1. Cs2LiVO4 in Cmc2_1, #36, +2% equibiaxial strain in (001): PBEsol energy relative to the unstrained structure 2.597 meV per atom, mean biaxial stress (tension positive) 1.276 GPa
2. TiNbAl6 in C2/m, #12: r²SCAN DOS within ~0.2 eV of EF 0.307 states/eV per atom
3. TaNbP2 in R-3m: LDA DOS within ~0.2 eV of EF 0.747 states/eV per atom
4. ordered MnZr0.5Ti0.5O3 in R3, #146, +3.6% biaxial strain in (0001), no Poisson relaxation: PBEsol (remark: not the ground state; doubtful) energy relative to the unstrained structure 32.60 meV per atom
5. ScTi3C4 in Cmmm, #65, +1.5% equibiaxial strain in (010): PBEsol atomic volume 10.7 Å³ per atom
6. Ta4WN5 in P-6m2, #187: PET-OMat-S (machine-learned potential) incompressibility 343 GPa
7. Ti6IrPd in P-6m2, #187: PBE ΔHf -0.31 eV atom⁻¹
8. Na2SeO3 (sodium selenite) in P321, #150, +2.25% equibiaxial strain in (0001): HSE06@PBE calculated bandgap 5.36 eV
9. Cu2ScGaO4 in P-3m1, #164: PBE (remark: doubtful) direction-averaged hole mass mh (harmonic mean) 1.338 m_0
10. MgHfHg6 in P-6m2, #187: BLYP calculated bandgap 0.00 eV
11. ordered Sc0.4In0.4Ga0.2N in Cm, #8: PBE atomic volume 12.0 Å³ per atom
12. LuTmIn2 in Fm-3m, #225: PBE net magnetization 0.30 Bohr magnetons per atom